DFT results

Formula	Space group	Case	Method	Result
Cd4Hg2SeTe5	P3m1	neutral Te-on-Hg antisite (next to 1 Se and 3 Te), 36-atom cell	optB88-vdW	calculated occupied-unoccupied gap 0.000 eV
In3Ga2Al3P8	Cm	Ru substituting for Ga (site 1 of 2), 1 in 4	r2SCAN	calculated occupied-unoccupied gap 0.000 eV
Sc6AlN7	I4/mmm	substitutional C on the N site (site 2 of 4), 14.3% C substitution	HSE06	calculated occupied-unoccupied gap 0.000 eV
HfSnS2Se2	C2	Cl substituting for S (3-fold site), 1 in 8	PBEsol	calculated occupied-unoccupied gap 0.000 eV
Zn2TiO4	P4322	Te substituting for Zn (6-fold site), 1 in 8	HSE06	calculated occupied-unoccupied gap 1.381 eV; net spin magnetisation per cell 2 μ_B; largest on-site spin moment 0.737 μ_B
SnGe3O8	P2/m	Ga substituting for Sn, 1 in 4	HSE06	calculated occupied-unoccupied gap 0.000 eV
W3Se2Te4	P-6m2	neutral W vacancy (next to 6 Se), 36-atom supercell	PBEsol	calculated occupied-unoccupied gap 0.000 eV
Rb4RhO5	I4	F substituting for O (site 1 of 2), 1 in 15	HSE06	calculated occupied-unoccupied gap 0.496 eV; net spin magnetisation per cell 8 μ_B; largest on-site spin moment 1.327 μ_B